DFT results

Calculations on BiSbNb2O8 in #2 with SevenNet-l3i5+D3(BJ) (machine-learned potential) yield a Voigt–Reuss–Hill shear modulus of 40.39 GPa, a Hill Young's modulus E_H of 101.5 GPa, a highest zone-center phonon frequency of the computed cell of 861.1 cm-1, a mixing energy relative to BiNbO4 and SbNbO4 in the P-1 structure of -5.628 meV/atom, a Poisson's ratio from the Hill-averaged bulk and shear moduli of 0.256 and a polycrystalline longitudinal elastic wave velocity v_l of 4.364 km s⁻¹.
Calculations on Fe3Ni3Ga2 in #69 with PET-OMat-S (machine-learned potential) (remark: doubtful: it relaxed to a cell whose proportions differ from the given one's by over 8%) yield a Voigt–Reuss–Hill shear modulus of 53.90 GPa, a Hill Young's modulus E_H of 143.4 GPa, a highest zone-center phonon frequency of the computed cell of 286.9 cm-1, a mixing energy relative to Fe3Ga and Ni3Ga in the Pm-3m structure of 38.09 meV/atom, a Poisson's ratio from the Hill-averaged bulk and shear moduli of 0.330 and a polycrystalline longitudinal elastic wave velocity v_l of 5.021 km s⁻¹.
Calculations on W6PtAg in #200 with PET-OMAD-S (machine-learned potential) yield a Voigt–Reuss–Hill shear modulus of 79.92 GPa, a Hill Young's modulus E_H of 219.3 GPa, a c11 of 525.7 GPa, a c12 of 166.1 GPa, a c44 of 43.17 GPa and a Poisson's ratio from the Hill-averaged bulk and shear moduli of 0.372.
Calculations on Ca2Ti2SnO8 in #12 with rigid-ion Morse (force field) yield a Voigt–Reuss–Hill shear modulus of 49.37 GPa, a Hill Young's modulus E_H of 130.9 GPa, a Poisson's ratio from the Hill-averaged bulk and shear moduli of 0.325, a polycrystalline longitudinal elastic wave velocity v_l of 6.811 km s⁻¹, a polycrystalline shear wave velocity of 3.465 km s⁻¹ and a Debye temperature from elastic wave velocities of 490.1 K.
With PET-OMAD-S (machine-learned potential), we obtain for Zn7Se2S4Te in #8 a Voigt–Reuss–Hill shear modulus of 30.57 GPa, a Hill Young's modulus E_H of 79.56 GPa, a highest zone-center phonon frequency of the computed cell of 322.7 cm-1, a mixing energy relative to Zn7Se6Te and Zn7S6Te in the Imm2 structure of 4.446 meV/atom, a Poisson's ratio from the Hill-averaged bulk and shear moduli of 0.301 and a polycrystalline longitudinal elastic wave velocity v_l of 4.696 km s⁻¹.
Calculations on HfPd2Au in #139 with PET-OMat-S (machine-learned potential) yield a Voigt–Reuss–Hill shear modulus of 68.49 GPa, a Hill Young's modulus E_H of 181.2 GPa, a c11 of 229.5 GPa, a c12 of 151.3 GPa, a c13 of 133.1 GPa and a c33 of 238.8 GPa.
Calculations on CsTlI2 in R3m with DFT-PBEsol yield a Voigt–Reuss–Hill shear modulus of 5.04 GPa, a Hill Young's modulus E_H of 13.44 GPa, a c11 of 16.98 GPa, a c12 of 10.57 GPa and a c13 of 11.60 GPa.
Calculations on SrPbFeTaO6 in #216 with PET-OMat-S (machine-learned potential) (remark: not the ground state) yield a Voigt–Reuss–Hill shear modulus of 83.54 GPa, a Hill Young's modulus E_H of 216.3 GPa, a c11 of 266.8 GPa, a c12 of 129.9 GPa, a c44 of 95.43 GPa and a Poisson's ratio from the Hill-averaged bulk and shear moduli of 0.295.
Calculations on HgGa4Sb4S in #160 with PET-OMat-S (machine-learned potential) yield a Voigt–Reuss–Hill shear modulus of 25.58 GPa, a Hill Young's modulus E_H of 64.43 GPa, a c11 of 82.05 GPa, a c12 of 26.12 GPa, a c13 of 23.01 GPa and a c33 of 93.65 GPa.
With MACE-MPA-0 (machine-learned potential), we obtain for TiCrSi4C6 in #25 a Voigt–Reuss–Hill shear modulus of 105.3 GPa, a Hill Young's modulus E_H of 266.0 GPa, a Poisson's ratio from the Hill-averaged bulk and shear moduli of 0.263, a polycrystalline longitudinal elastic wave velocity v_l of 9.549 km s⁻¹, a polycrystalline shear wave velocity of 5.414 km s⁻¹ and a Debye temperature from elastic wave velocities of 807.0 K.
With PET-OMAD-S (machine-learned potential), we obtain for ordered Sr0.5Ca0.5Cu2Si2 in #65 a Voigt–Reuss–Hill shear modulus of 59.82 GPa, a Hill Young's modulus E_H of 146.3 GPa, a highest zone-center phonon frequency of the computed cell of 385.2 cm-1, a mixing energy relative to SrCu2Si2 and CaCu2Si2 in the I4/mmm structure of 4.518 meV/atom, a Poisson's ratio from the Hill-averaged bulk and shear moduli of 0.223 and a polycrystalline longitudinal elastic wave velocity v_l of 5.771 km s⁻¹.
With PET-OMAD-S (machine-learned potential), we obtain for CaMg2Se3 in #71 a Voigt–Reuss–Hill shear modulus of 36.81 GPa, a Hill Young's modulus E_H of 91.44 GPa, a Poisson's ratio from the Hill-averaged bulk and shear moduli of 0.242, a polycrystalline longitudinal elastic wave velocity v_l of 5.128 km s⁻¹, a polycrystalline shear wave velocity of 2.991 km s⁻¹ and a Debye temperature from elastic wave velocities of 353.0 K.
Calculations on ordered InP0.5As0.25Sb0.25 in #111 with DFT-PBEsol yield a Voigt–Reuss–Hill shear modulus of 25.75 GPa, a Hill Young's modulus E_H of 66.97 GPa, a c11 of 78.33 GPa, a c12 of 44.62 GPa, a c13 of 44.37 GPa and a c33 of 79.99 GPa.
With PET-MAD-S 1.6 (machine-learned potential), we obtain for La2Ti4PdRh3 in #38 a Voigt–Reuss–Hill shear modulus of 28.23 GPa, a Hill Young's modulus E_H of 77.51 GPa, a highest zone-center phonon frequency of the computed cell of 313.3 cm-1, a Poisson's ratio from the Hill-averaged bulk and shear moduli of 0.373, a polycrystalline longitudinal elastic wave velocity v_l of 4.379 km s⁻¹ and a polycrystalline shear wave velocity of 1.971 km s⁻¹.
Calculations on Y3GaSe2 in #71 with PET-OMAD-S (machine-learned potential) yield a Voigt–Reuss–Hill shear modulus of 37.95 GPa, a Hill Young's modulus E_H of 96.47 GPa, a Poisson's ratio from the Hill-averaged bulk and shear moduli of 0.271, a polycrystalline longitudinal elastic wave velocity v_l of 4.575 km s⁻¹, a polycrystalline shear wave velocity of 2.565 km s⁻¹ and a Debye temperature from elastic wave velocities of 295.8 K.
With PET-MAD-S 1.6 (machine-learned potential), we obtain for Ta2Pd in #129 a Voigt–Reuss–Hill shear modulus of 50.30 GPa, a Hill Young's modulus E_H of 137.0 GPa, a c11 of 196.7 GPa, a c12 of 171.1 GPa, a c13 of 133.9 GPa and a c33 of 219.0 GPa.
Calculations on Ti3Ru4Cu in #47 with MACE-MPA-0 (machine-learned potential) yield a Voigt–Reuss–Hill shear modulus of 109.3 GPa, a Hill Young's modulus E_H of 281.8 GPa, a Poisson's ratio from the Hill-averaged bulk and shear moduli of 0.288, a polycrystalline longitudinal elastic wave velocity v_l of 6.409 km s⁻¹, a polycrystalline shear wave velocity of 3.495 km s⁻¹ and a Debye temperature from elastic wave velocities of 479.5 K.
With DFT-PBEsol, we obtain for silicon-III (pressurized to 8 GPa) a Voigt–Reuss–Hill shear modulus of 62.32 GPa, a Hill Young's modulus E_H of 160.2 GPa, a c11 of 215.8 GPa, a c12 of 78.36 GPa, a c44 of 58.39 GPa and a Poisson's ratio from the Hill-averaged bulk and shear moduli of 0.285. Experiment gives Si (Fd-3m) at ambient pressure a shear modulus of 63.7 GPa (300 K). Experiment gives Si (cubic, Fd-3m) at ambient pressure a Poisson's ratio of 0.28. Experiment gives Si (phase not stated) at ambient pressure a Young's modulus of 165 GPa (melt-infiltrated phase in composite matrix, nanoindentation).
With DFT-PBEsol, we obtain for Fe2Al3Ga in C2 a Voigt–Reuss–Hill shear modulus of 90.00 GPa, a Hill Young's modulus E_H of 226.8 GPa, a highest zone-center phonon frequency of the computed cell of 484.9 cm-1, a mixing energy relative to FeAl2 and FeGa2 in the Fddd structure of -9.081 meV/atom, a Poisson's ratio from the Hill-averaged bulk and shear moduli of 0.260 and a polycrystalline longitudinal elastic wave velocity v_l of 6.928 km s⁻¹.
Calculations on Ca3ZnAl3In2 in #189 with SevenNet-0 (machine-learned potential) yield a Voigt–Reuss–Hill shear modulus of 18.80 GPa, a Hill Young's modulus E_H of 49.65 GPa, a c11 of 67.92 GPa, a c12 of 34.68 GPa, a c13 of 35.05 GPa and a c33 of 69.37 GPa.
With PET-MAD-S 1.6 (machine-learned potential), we obtain for Rb3WO3F3 in #146 a Voigt–Reuss–Hill shear modulus of 11.37 GPa, a Hill Young's modulus E_H of 30.85 GPa, a c11 of 56.39 GPa, a c12 of 33.74 GPa, a c13 of 26.17 GPa and a c33 of 43.40 GPa.
With rigid-ion Morse (force field), we obtain for Zn2Ge3O8 in C2/m a Voigt–Reuss–Hill shear modulus of 62.40 GPa, a Hill Young's modulus E_H of 166.2 GPa, a Poisson's ratio from the Hill-averaged bulk and shear moduli of 0.332, a polycrystalline longitudinal elastic wave velocity v_l of 6.506 km s⁻¹, a polycrystalline shear wave velocity of 3.264 km s⁻¹ and a Debye temperature from elastic wave velocities of 499.4 K.
With SevenNet-0+D3(BJ) (machine-learned potential), we obtain for SrPbHf2O6 in #44 a Voigt–Reuss–Hill shear modulus of 78.55 GPa, a Hill Young's modulus E_H of 203.8 GPa, a Poisson's ratio from the Hill-averaged bulk and shear moduli of 0.297, a polycrystalline longitudinal elastic wave velocity v_l of 5.497 km s⁻¹, a polycrystalline shear wave velocity of 2.954 km s⁻¹ and a Debye temperature from elastic wave velocities of 409.4 K.
With PET-OMat-S (machine-learned potential), we obtain for Sr2PtP in #38 a Voigt–Reuss–Hill shear modulus of 21.56 GPa, a Hill Young's modulus E_H of 56.39 GPa, a Poisson's ratio from the Hill-averaged bulk and shear moduli of 0.308, a polycrystalline longitudinal elastic wave velocity v_l of 3.533 km s⁻¹, a polycrystalline shear wave velocity of 1.862 km s⁻¹ and a Debye temperature from elastic wave velocities of 207.2 K.